crystal & symmetry & theory & remark & result \\
\hline
Zr3Fe2CoSn3 & No. 189 & r2SCAN meta-GGA & - & largest atomic moment 2.21 μB; magnetisation 0.00 T; size of the spin polarisation at Fermi level 0.00 %; lead of parallel spins over the best other order -26 meV per magnetic atom \\
Mo3C2H & No. 189 & r2SCAN meta-GGA & - & largest atomic moment 0.29 μB; magnetisation 0.27 T; size of the spin polarisation at Fermi level 30 %; lead of parallel spins over the best other order 13 meV per magnetic atom \\
MgV4O5 & No. 12 & r2SCAN+U & - & largest atomic moment 2.18 μB; magnetisation 0.00 T; lead of parallel spins over the best other order -300 meV per magnetic atom \\
Sr2MnOS3 & No. 1 & r2SCAN meta-GGA & - & largest atomic moment 4.17 μB; lead of parallel spins over the best other order -144 meV per magnetic atom \\
CoFe3V2O10 & No. 14 & r2SCAN+U & - & largest atomic moment 3.80 μB; magnetisation 0.00 T; lead of parallel spins over the best other order -78 meV per magnetic atom \\
Cs2BeMoO4 & No. 82 & r2SCAN meta-GGA & the magnetic order is undecided & largest atomic moment 0.92 μB; magnetisation 0.17 T; lead of parallel spins over the best other order 0.3 meV per magnetic atom \\
BaSnRuO5 & No. 160 & r2SCAN meta-GGA & - & largest atomic moment 1.19 μB; lead of parallel spins over the best other order -32 meV per magnetic atom \\
IrO3F & No. 14 & r2SCAN+rVV10 & the magnetic order is undecided & largest atomic moment 0.51 μB; magnetisation 0.17 T; size of the spin polarisation at Fermi level 26 %; lead of parallel spins over the best other order -1 meV per magnetic atom \\